HfS$_2$ in R$\bar{3}$m, rhombohedral, under 1 GPa pressure
functional: vdW-DF2
calculated VBM–CBM gap: 1.06 eV
measured: HfS2 (P-3m1): band gap = 1.96 eV (n-type)

V2Cu in P21/m
functional: r2SCAN
remark: without LO-TO splitting
maximum zone-center phonon frequency (no LO-TO splitting): 276 1/cm

Bi$_4$Pb$_2$ZnHg in I$\bar{4}$, tetragonal
functional: vdW-DF3-opt2
average volume per atom: 38.1 Å³/atom

InNiLa$_2$C in P4/mmm, tetragonal
functional: LDA
calculated VBM–CBM gap: 0.00 eV

InTl$_3$H$_4$S$_4$ in P1, triclinic
functional: rVV10
formation energy per atom: -0.18 eV per atom

BiAgSr in P6$_3$/mmc, hexagonal
functional: r2SCAN
wavenumber of the lowest-lying optical phonon at the Brillouin zone centre (negative if imaginary): 11.33 1/cm

Ru5Si in Cmmm
functional: PBEsol
wavenumber of the lowest-lying optical phonon at the Brillouin zone centre (negative if imaginary): 71.80 1/cm

Zn$_4$TaZr in F$\bar{4}$3m, cubic
functional: PBEsol
average volume per atom: 15.2 Å³/atom

BrFrI2Na2 in Cm
functional: PBEsol
G$_H$: 7.05 GPa
Young's modulus (Voigt–Reuss–Hill average): 18.20 GPa
Voigt-Reuss-Hill Poisson ratio ν$_{VRH}$: 0.290
longitudinal wave velocity of the polycrystalline aggregate: 2.316 km/s
isotropic aggregate V$_S$: 1.259 km/s

TiBa$_2$S$_2$Te$_2$ in I4/mmm, tetragonal
functional: LDA
calculated VBM–CBM gap: 0.00 eV

Bi$_3$SbTe$_4$S$_2$ in Pm, monoclinic
functional: r2SCAN+D3(BJ)
calculated VBM–CBM gap: 0.54 eV

Ga$_2$GeSe in I$\bar{4}$2d, tetragonal
functional: BEEF-vdW
formation energy per atom: -0.31 eV per atom

Rb4RuO4 in C2/m, +1.12% shear strain between [100] and [010]
functional: WC
maximum spin magnetic moment on a single atom: 1.253 Bohr magnetons

Co$_2$ZrAs$_2$ in I4/mmm, tetragonal, using the ZrCo$_2$P$_2$ cell parameters
functional: r2SCAN+rVV10
magnetization M: 0.26 μB/atom

TiLi$_2$Cs$_2$Te$_4$ in C222, orthorhombic
functional: PBEsol
conduction-band effective mass: 1.67 mₑ

Al$_3$Ir$_2$ in P$\bar{3}$m1, trigonal
functional: MACE-MPA-0 (machine-learned potential)
average volume per atom: 15.9 Å³/atom

Cu$_2$LaGeSi in I4mm, tetragonal
functional: r2SCAN
volumetric mass density: 6.942 g/cm3
mean NN distance: 2.580 Å
unit cell dimension a: 4.180 Å
lattice parameter c: 10.04 Å
avg. NN distance at the Cu site (4 neighbors): 2.444 Å

Al$_2$SiS in I$\bar{4}$2d, tetragonal
functional: AM05
reciprocal of the direction-averaged inverse hole effective mass: 0.592 mₑ

BiLi$_2$Cs in Pmmn, orthorhombic
functional: HSE06
calculated VBM–CBM gap: 0.87 eV

Mn5Si in R32
functional: HISS
remark: doubtful; without LO-TO splitting
maximum zone-center phonon frequency (no LO-TO splitting): 229 1/cm

In$_2$ZnS$_2$Se$_2$ in P1, triclinic
functional: PET-OMat-S+D3(BJ) (machine-learned potential)
wavenumber of the lowest-lying optical phonon at the Brillouin zone centre (negative if imaginary): 70.74 1/cm

ScSbO$_4$ in Cmmm, orthorhombic
functional: HSE06
calculated smallest valence-to-conduction band gap at the same k-point: 3.382 eV

PtPdNa$_4$H$_4$ in Cmmm, orthorhombic
functional: PET-MAD-S 1.6 (machine-learned potential)
average volume per atom: 14.0 Å³/atom

Zn$_2$CdSTe$_2$ in I$\bar{4}$m2, tetragonal, -1.5% [001] uniaxial strain
functional: DD-PBE0
calculated smallest valence-to-conduction band gap at the same k-point: 1.702 eV